*Rh(CH2CHCH2)3 → *Rh(CH2CHCH2)2(CH2CHCH) + *H on CO*-precovered Rh(211), 7.3 CO* nm⁻², supercell area of 1.78 nm²
functional: harmonic transition-state theory on rev-vdW-DF2
remark: this method missed its lab check on clean surfaces' barriers; the barrier may be too high, as the path starts above the reactants' lowest state; any barrier to entering the layer is left out; may be too fast, as any rise to the separated fragments isn't counted
log10 of the reactive uptake coefficient at 300 °C, excluding site blocking by the layer: 0.0

reaction Ru(MeCp)2* → Ru(cyclo[C(CH2)CHCHCHCH])(MeCp)* + H* on Ru(0001) precovered with 7.5 NH per nm², supercell area of 1.59 nm²
functional: harmonic transition-state theory on RPBE//rev-vdW-DF2
remark: the layer has a lower arrangement that the search missed; any barrier to entering the layer is left out; may be too fast, as any rise to the separated fragments isn't counted
log10 of the reactive uptake coefficient at 300 °C, excluding site blocking by the layer: -24.5